Simulation summary

crystal; case; functional; remark; highest occupied level of the slab's upper half (relative to vacuum) [eV]; lowest unoccupied level of the slab's upper half (relative to vacuum) [eV]
hydroxylated α-Al2O3(1-102), with 4.1 terminal OH and 4.1 bridging OH per nm², after adsorbing 3.3 HF per nm²; A = 1.22 nm² per surface cell; HSE06//r2SCAN+rVV10; the starting surface has a lower form; -7.49; -1.00
bare SrO-terminated tetragonal SrTiO3(001) after adsorption of 7.4 HF per nm²; A = 1.21 nm² per surface cell; HSE06//r2SCAN+rVV10; a rebuilt layer, which a real surface needn't reach; -7.11; -3.52